Computed values

TiPdP (titanium palladium phosphide) (space group No. 189)
functional: r2SCAN
wavelength (dip in reflectance): 700 nm
reflectance (dip in reflectance): 48 %

PdBiAs2 (palladium bismuth arsenide) (space group No. 12)
functional: r2SCAN
wavelength (dip in reflectance): 650 nm
reflectance (dip in reflectance): 55 %

Ca2AgAl (space group P4/mmm)
functional: r2SCAN
wavelength (dip in reflectance): 450 nm
reflectance (dip in reflectance): 44 %

RuRhGaSi (ruthenium rhodium gallium silicide) (space group No. 216)
functional: r2SCAN
wavelength (dip in reflectance): 560 nm
reflectance (dip in reflectance): 45 %

Ni-Zn-Ga compound Ni2ZnGa4 (space group No. 166)
functional: r2SCAN
wavelength (dip in reflectance): 530 nm
reflectance (dip in reflectance): 55 %

IrGe2 (iridium germanide) (space group No. 58)
functional: r2SCAN
wavelength (dip in reflectance): 650 nm
reflectance (dip in reflectance): 39 %

Sr-Pd-Zn compound SrPd2Zn3 (space group No. 191)
functional: r2SCAN
wavelength (dip in reflectance): 410 nm
reflectance (dip in reflectance): 38 %

Ca-Y-Al compound CaYAl (space group No. 194)
functional: r2SCAN
wavelength (dip in reflectance): 420 nm
reflectance (dip in reflectance): 42 %